With transition-state theory on HSE06-D3(BJ)//r2SCAN+rVV10, we obtain for the reaction C6H15OSi* + H* → C6H16OSi at a full inhibitor layer of (tert-butyl)(dimethylamino)dimethylsilane (bound by SiMe2(tBu)(NMe2) + H* → SiC6H15* + C2H7N; 2.1 per nm²) on amorphous SiO2 with 4.1 OH per nm² (1.45 nm² cell) (remark: r2SCAN+rVV10 missed its lab check on layers' densities and losses; one patch of a glass that a learned potential made; the adsorbed product is no minimum; the loss may only thin the layer; the products lie above the transition state; the slab has a lower form) a log10(r_net / s⁻¹) per site at 150 °C, competing reactions neglected of -9.6, a log10(r_net / s⁻¹) per site at 250 °C, competing reactions neglected of -4.0, a log10(r_net / s⁻¹) per site at 350 °C, competing reactions neglected of -0.2 and a log10(r_net / s⁻¹) per site at 450 °C, competing reactions neglected of 2.5.